r2SCAN+rVV10 predicts that SrCaMgP2 (strontium calcium magnesium phosphide) [#36] has a volume of 25 Å³ per atom.